Computed values

Bi4Se3Te3 in Pm, +1.5% biaxial strain in the (001) plane by PBE+D3 (remark: doubtful: the k-points may have missed a band edge, or a crossing of bands) => hole mass (harmonic mean over directions) 0.957 m_e
ordered Sc0.5In0.5N in Pmn21 by r2SCAN+D3(BJ) => mean electron effective mass 0.35 m_e